First-principles data

Compound; Case; Method; Remark; Result
SiOCH model surface of methylated a-SiO2 (2.8 Si-CH3/nm², 1.4 OH/nm²); "reaction O-[C3H9Si]* + Co(iPr-amd)2 → O-Co(iPr-amd)* + [C3H9Si]iPr-amd (Co(iPr-amd)2 = bis(N,N'-diisopropylacetamidinato)cobalt) at a full inhibitor layer of (dimethylamino)trimethylsilane (bound by SiMe3(NMe2) + H* → SiC3H9* + C2H7N; 0.7 per nm²), 1.45 nm² surface unit cell, gas-phase pressure of 10 Pa"; transition-state theory on rev-vdW-DF2//r2SCAN+rVV10; "not checked against measurements; one patch of a glass that a learned potential made; the slab may have a lower form; with estimated vibrations"; log10 of the surface reaction rate constant relative to the adsorbed state, k in s⁻¹, T = 250 °C -11.7
clean (111) facet of Ir; "MoCl5 adsorbed on a full inhibitor layer of (dimethylamino)trimethylsilane (bound by SiMe3(NMe2) → SiC5H14N* + ½ H2; 1.9 per nm²), slab cell with a surface area of 1.59 nm²"; transition-state theory on optB88-vdW//r2SCAN+rVV10; "not checked against measurements; it binds more strongly between the inhibitors; the adsorbed precursor is ionized, so this holds only at about one per cell; with estimated vibrations"; "Arrhenius activation energy of molecular desorption at 400 °C 1.46 eV; log10 of the rate coefficient for molecular desorption in s⁻¹ at 250 °C 2.7; log10 of the rate coefficient for molecular desorption in s⁻¹ at 400 °C 5.9; log10 of the rate coefficient for molecular desorption in s⁻¹ at 550 °C 7.9"
amorphous HfO2 with 6.7×10¹⁴ OH/cm²; "trimethylindium adsorbed on a full inhibitor layer of aniline (bound by aniline + OH* → C6H6N* + H2O; 4.2 per nm²), less one molecule per cell,, 1.19 nm² surface unit cell, gas-phase pressure of 10 Pa"; transition-state theory on rev-vdW-DF2//r2SCAN+rVV10; "not checked against measurements; one patch of a glass that a learned potential made; with estimated vibrations"; log₁₀ of the equilibrium fractional surface coverage of the undissociated molecule at 250 °C, reactions excluded -7.1
wz-CoO(0001) with 5.7 bridging OH nm⁻², as a model of the native oxide on cobalt; "tetrakis(dimethylamido)hafnium adsorbed on a full inhibitor layer of butylphosphonic acid (bound by BuPO3H2 → PC4H10O3* + H*; 2.8 per nm²), slab cell with a surface area of 1.40 nm²"; rev-vdW-DF2//r2SCAN+rVV10; "not checked against measurements; this method nearly closes the oxide's gap"; adsorption energy for molecular (undissociated) adsorption, negative if favourable -0.86 eV
amorphous Si3N4 with 4.3 NH2 and 4.3 NH per nm²; reaction N-H* + Al(iBu)3 → N-Al(iBu)2* + isobutane (Al(iBu)3 = triisobutylaluminium), 2.33 nm² cell; rev-vdW-DF2//r2SCAN+rVV10; "r2SCAN+rVV10 missed its lab check on barriers; a lower path may exist; its edge-sharing tetrahedra may be unusually reactive; one patch of a glass that a learned potential made; the slab has a lower form"; "transition-state energy relative to the adsorbed state 1.16 eV; apparent barrier (transition state vs. separated reactants) -0.62 eV"
TiN(111), with a full layer of O in the places of the next N, and H on one O in three, carrying the product of O-H* + RuCpEt(CO)2 → O-RuEt(CO)2* + CpH; reaction RuEt(CO)2* + H2 → RuH(CO)2* + C2H6, 0.93 nm² surface unit cell, gas-phase pressure of 10 Pa; transition-state theory on r2SCAN+rVV10; "not checked against measurements; a higher saddle may lie on the way; the precursor's own reaction is doubtful"; "activation energy for reaction out of the adsorbed state from the Arrhenius equation at 250 °C 1.24 eV; lg(A/s⁻¹) for the forward reaction of the adsorbed reactant, T = 250 °C 10.8; log10 of the surface reaction rate constant relative to the adsorbed state, k in s⁻¹, T = 250 °C -1.1; log10 of the rate constant of the reverse reaction in s⁻¹ at 250 °C 10.6; log10 γ (γ = reaction probability per collision) at 250 °C -14.0"
amorphous Al2O3 with 7.2×10¹⁴ OH/cm²; "reaction WOCl4 → WOCl3* + Cl* at a full inhibitor layer of aniline (bound by aniline + OH* → C6H6N* + H2O; 4.5 per nm²), less one molecule per cell,, 1.11 nm² surface unit cell, gas-phase pressure of 10 Pa"; transition-state theory on optB88-vdW//r2SCAN+rVV10; "not checked against measurements; from a constrained structure, not a true saddle; one patch of a glass that a learned potential made; the product can fall back, so it assumes a further step that takes 1 s; the slab has a lower form; with estimated vibrations"; "log10(net TOF / s⁻¹) at 250 °C, without competing reactions -24.7; log10(net TOF / s⁻¹) at 400 °C, without competing reactions -22.5; log10(net TOF / s⁻¹) at 550 °C, without competing reactions -21.1"
Cu2O(100), 5.6 bridging OH per nm², as native-oxide model for Cu, with O-WCl4* from WCl5 + O-H* → O-WCl4* + HCl; H2 adsorbed, 1.43 nm² surface unit cell, gas-phase pressure of 10 Pa; transition-state theory on rev-vdW-DF2//r2SCAN+rVV10; not checked against measurements; log₁₀ of the equilibrium fractional surface coverage of the undissociated molecule at 250 °C, reactions excluded -10.9
bare W(110); "reaction [C6H6N]* + MoO2Cl2 → Cl* + [C6H6N]MoO2Cl* at a full inhibitor layer of aniline (bound by aniline → C6H6N* + ½ H2; 2.7 per nm²), 1.48 nm² cell, gas at 10 Pa"; transition-state theory on optB88-vdW//r2SCAN+rVV10; "not checked against measurements; no saddle was found; the product can fall back, so it assumes a further step that takes 1 s; the products lie above the transition state; with estimated vibrations"; "log10(net TOF / s⁻¹) at 250 °C, without competing reactions -16.2; log10(net TOF / s⁻¹) at 400 °C, without competing reactions -12.6; log10(net TOF / s⁻¹) at 550 °C, without competing reactions -10.5"
clean (111) facet of Cu; "reaction [C5H4N]* + HfCp2Me2 → Me* + [C5H4N]Hf(C5H5)2Me* (HfCp2Me2 = bis(cyclopentadienyl)dimethylhafnium) at a full inhibitor layer of pyridine (bound by pyridine → C5H4N* + ½ H2; 4.7 per nm²), less one molecule per cell,, 1.48 nm² surface unit cell, gas-phase pressure of 10 Pa"; transition-state theory on r2SCAN+rVV10; "not checked against measurements; an unconfirmed saddle; the product can fall back, so it assumes a further step that takes 1 s; with estimated vibrations"; "log10(net TOF / s⁻¹) at 150 °C, without competing reactions -27.0; log10(net TOF / s⁻¹) at 250 °C, without competing reactions -24.6; log10(net TOF / s⁻¹) at 350 °C, without competing reactions -22.9"
clean (0001) facet of Ru; "reaction Hf(NMe2)4 → C8H23HfN4* + H* (by C-H scission; Hf(NMe2)4 = tetrakis(dimethylamido)hafnium) at a full inhibitor layer of 1,3-diisopropylimidazol-2-ylidene (bound by IiPr → C9H15N2* + ½ H2; 1.9 per nm²), slab cell with a surface area of 1.57 nm²"; r2SCAN+rVV10; -; "Bader atomic charge of the Ru atom taking part in the reaction, at the transition state 0.01 e; Bader atomic charge of the C atom taking part in the reaction, at the transition state 0.44 e; Bader atomic charge of the H atom taking part in the reaction, at the transition state -0.18 e"
clean (0001) facet of Co; "reaction Hf(NMe2)4 → C8H23HfN4* + H* (by C-H scission; Hf(NMe2)4 = tetrakis(dimethylamido)hafnium) at a full inhibitor layer of butanal (bound by butanal → C4H7O* + ½ H2; 6.1 per nm²), less one molecule per cell,, 1.47 nm² surface unit cell, gas-phase pressure of 10 Pa"; transition-state theory on optB88-vdW//r2SCAN+rVV10; "not checked against measurements; an unconfirmed saddle; the inhibitors move aside, over an unknown barrier; the reference layer relaxed to a lower form; with estimated vibrations"; "activation energy for reaction out of the adsorbed state from the Arrhenius equation at 250 °C 1.76 eV; log10 of the surface reaction rate constant relative to the adsorbed state, k in s⁻¹, T = 250 °C -7.1; log10 γ (γ = reaction probability per collision) at 250 °C -19.0"